Calculated properties

An O atom (bonded to 2 In and 1 Ga at 1.91 to 2.18 Å) in amorphous InGaZnO4 (cooled at 3 K/ps) (defect-free, quenched sample 7) was studied in HSE06 on r2SCAN geometries (remark: such values missed their lab check; a learned potential made the glass; the sign means little, as η is near 1), where its ¹⁷O C_Q equals -4.05 MHz.